Cu3Ti-type Cu3Sn(001) surface
functional: the study of adsorption in BEEF-vdW (on RPBE's structures)
spread of the adsorption energy of S over BEEF-vdW's ensemble: 0.17 eV

spiroffite-type Co2O8Te3, O self-interstitial
functional: DFT-PBEsol
volume that one added O atom takes up: -11.5 Å³
change of the cell's net moment with one O atom added: 0.17 μB
size of the change of volume on adding one O atom: 11.5 Å³